DFT results

| compound | symmetry | case | method | remark | result |
|---|---|---|---|---|---|
| monoclinic ZrO2 | P21/c | N on O's site next to Ti on Zr's site, charge +2, spin 1/2, on the O site with 3 Zr at a mean 2.09 Å, about C1 symmetry | DD-PBE0 on HSE06 geometries | - | net unpaired spin on all nitrogen atoms combined 0.78 electrons; net unpaired spin on all oxygen atoms combined 0.24 electrons; net unpaired spin on all titanium atoms combined -0.03 electrons; net unpaired spin on all zirconium atoms combined 0.02 electrons |
| amorphous Ga-Zn-O with Ga:Zn = 2:1 | - | O atom (bonded to 2 Ga and 1 Zn; 2.95 Å from the defect) at an O vacancy (charge +2; the missing O was bonded to 3 Ga; nearest metals Ga at 2.5 Å, Ga at 3.3 Å, Zn at 3.3 Å, Zn at 3.4 Å and Ga at 3.5 Å) | r2SCAN | such values missed their lab check; a learned potential made the glass; includes a lasting rearrangement of the glass; the sign means little, as η is near 1 | ¹⁷O quadrupole coupling constant (C_Q) -5.41 MHz; η (EFG) 0.91 |